{"compound": "a free-standing (111) film of 4 cation layers cut from polar orthorhombic (Pca21) HfO2", "system": "polar axis c, with 1 × (F⁻ added on the positive face and O replaced by F on the negative face) per 45 Å² cell", "method": "r²SCAN+rVV10", "remark": "not checked against measurements", "interplanar spacing of cation planes 1 and 2, indexed from the surface the polarization points toward [angstrom]": 2.942, "interplanar spacing of cation planes 2 and 3, indexed from the surface the polarization points toward [angstrom]": 2.942, "interplanar spacing of cation planes 3 and 4, indexed from the surface the polarization points toward [angstrom]": 2.927}
{"compound": "isolated slab with 6 metal-atom layers built from bulk ferroelectric Pca21 ZrO2 in the (001) orientation", "system": "polar axis c, with 2 × (O added as a peroxide) on each face per 27 Å² cell, faces named by its polarization as cut", "method": "r²SCAN+rVV10", "remark": "not checked against measurements; the film left that phase as it relaxed, and what it became depends on the search", "interplanar spacing of cation planes 1 and 2, indexed from the surface the polarization points toward [angstrom]": 2.644, "interplanar spacing of cation planes 2 and 3, indexed from the surface the polarization points toward [angstrom]": 2.653, "interplanar spacing of cation planes 3 and 4, indexed from the surface the polarization points toward [angstrom]": 2.650, "interplanar spacing of cation planes 4 and 5, indexed from the surface the polarization points toward [angstrom]": 2.653, "interplanar spacing of cation planes 5 and 6, indexed from the surface the polarization points toward [angstrom]": 2.644}
{"compound": "isolated slab of 7 cation layers cleaved from bulk α-Al2O3 (corundum, R-3c) along the (0001) plane", "system": "indices based on a 4.8 × 4.8 × 13.0 Å unit cell, 2×2 in-plane supercell, no adsorbates", "method": "r²SCAN+rVV10", "remark": "not checked against measurements", "out-of-plane distance between metal-ion layers 1 and 2, numbered from each free surface and averaged over the two [angstrom]": 1.718, "out-of-plane distance between metal-ion layers 2 and 3, numbered from each free surface and averaged over the two [angstrom]": 2.231, "out-of-plane distance between metal-ion layers 3 and 4, numbered from each free surface and averaged over the two [angstrom]": 2.170}
{"compound": "Pbcn GeO2 (110) slab model (α-PbO2 prototype, 3 cation layers, no substrate)", "system": "indexed with a = 4.3 Å, b = 5.3 Å, c = 4.8 Å, no adsorbates", "method": "r²SCAN+rVV10", "remark": "not checked against measurements", "out-of-plane distance between metal-ion layers 1 and 2, numbered from each free surface and averaged over the two [angstrom]": 3.312}
{"compound": "free-standing (100) slab of monoclinic (P21/c) Hf0.5Zr0.5O2 with 6 cation layers", "system": "cations ordered in alternating Hf and Zr planes, 1 HCl per surface, in-plane cell area 27 Å²", "method": "r²SCAN+rVV10", "remark": "not checked against measurements; sensitive to the arrangement of H", "interlayer separation Δz between cation planes 1 and 2 (plane 1 on the higher-vacuum-level side) [angstrom]": 2.256, "interlayer separation Δz between cation planes 2 and 3 (plane 1 on the higher-vacuum-level side) [angstrom]": 2.795, "interlayer separation Δz between cation planes 3 and 4 (plane 1 on the higher-vacuum-level side) [angstrom]": 2.249, "interlayer separation Δz between cation planes 4 and 5 (plane 1 on the higher-vacuum-level side) [angstrom]": 2.793, "interlayer separation Δz between cation planes 5 and 6 (plane 1 on the higher-vacuum-level side) [angstrom]": 2.253}
{"compound": "free-standing (100) film of 6 cation layers cut from body-centred tetragonal (P42/mnm) GaN", "system": "2×1 slab supercell, top and bottom each binding 2 H2O per 35 Å² cell, (hkl) in the 5.5 × 5.5 × 3.2 Å setting", "method": "r²SCAN+rVV10", "remark": "not checked against measurements", "out-of-plane distance between metal-ion layers 1 and 2, numbered from each free surface and averaged over the two [angstrom]": 2.721, "out-of-plane distance between metal-ion layers 2 and 3, numbered from each free surface and averaged over the two [angstrom]": 2.729, "out-of-plane distance between metal-ion layers 3 and 4, numbered from each free surface and averaged over the two [angstrom]": 2.730}
{"compound": "substrate-free film of 10 cation planes cut parallel to (110) from a halite-type MgO crystal (Fm-3m)", "system": "2×2 cell, with 1 × (3 O replaced by 2 N) on each face per 50 Å² cell", "method": "r²SCAN+rVV10", "remark": "not checked against measurements", "out-of-plane distance between metal-ion layers 1 and 2, numbered from each free surface and averaged over the two [angstrom]": 1.436, "out-of-plane distance between metal-ion layers 2 and 3, numbered from each free surface and averaged over the two [angstrom]": 1.444, "out-of-plane distance between metal-ion layers 3 and 4, numbered from each free surface and averaged over the two [angstrom]": 1.502, "out-of-plane distance between metal-ion layers 4 and 5, numbered from each free surface and averaged over the two [angstrom]": 1.470, "out-of-plane distance between metal-ion layers 5 and 6, numbered from each free surface and averaged over the two [angstrom]": 1.489}
{"compound": "wurtzite ZnO (10-10) slab model (space group P63mc, 6 cation layers, no substrate)", "system": "(2×1) surface cell of 34 Å², 2 HF adsorbed per side", "method": "r²SCAN+rVV10", "remark": "not checked against measurements", "out-of-plane distance between metal-ion layers 1 and 2, numbered from each free surface and averaged over the two [angstrom]": 2.843, "out-of-plane distance between metal-ion layers 2 and 3, numbered from each free surface and averaged over the two [angstrom]": 2.806, "out-of-plane distance between metal-ion layers 3 and 4, numbered from each free surface and averaged over the two [angstrom]": 2.802}